HSE06 gives CaC4O4 in I4_1/amd, No. 141 (+1.6% [100] uniaxial strain) a volume of 13.9 Å³ per atom.
r2SCAN predicts that Sn5S2SeTe2 in R-3m, No. 166 (biaxially strained by -0.8% in the (0001) plane) has a volume of 27.8 Å³ per atom.
TPSS predicts that Cd2WNbN4 in P-6m2 (at 10 GPa) has a volume of 11.4 Å³ per atom.
r2SCAN predicts that Zn2Hg2STe3 in R3m, No. 160 has a volume of 29.6 Å³ per atom.
HSE06 predicts that In2HgO4 in Fd-3m, No. 227 has a volume of 14.3 Å³ per atom.
PET-OMat-S (machine-learned potential) predicts that Cu2Fe3Co3 in Cmmm, No. 65 has a volume of 11.4 Å³ per atom.
r2SCAN predicts that Al4BAs3Sb2 in Cm, No. 8 has a volume of 23.2 Å³ per atom.
PBEsol predicts that CrCdKBr6 in P312, No. 149 has a volume of 32.1 Å³ per atom.
PET-MAD-S 1.6 (machine-learned potential) predicts that Ag4Mo in I4/mmm, No. 139 has a volume of 16.8 Å³ per atom.
r2SCAN+rVV10 predicts that SnZn3Ru4 in I4/mmm, No. 139 has a volume of 14.0 Å³ per atom.
r2SCAN gives CoNiCu3Al5 in Cm a volume of 13.1 Å³ per atom.
MACE-MPA-0 (machine-learned potential) gives TaTlCsCl6 in P3m1, No. 156 (biaxially strained by -3% in the (0001) plane) (remark: doubtful: it relaxed to a cell whose proportions differ from the given one's by over 8%) a volume of 32.3 Å³ per atom.
CHGNet 0.3.0 (machine-learned potential) gives Al2NiCo2Ru in P3m1, No. 156 (P = 2.5 GPa) a volume of 11.9 Å³ per atom.
r2SCAN gives PbTi4C2Se in P-6m2, No. 187 a volume of 14.5 Å³ per atom.
PET-MAD-S 1.6 (machine-learned potential) predicts that Pb4MgS5 in R-3m, No. 166 (-1% [11-20] uniaxial strain) has a volume of 24.8 Å³ per atom.
r2SCAN predicts that InOsO4 in P2_1/c, No. 14 has a volume of 12.0 Å³ per atom.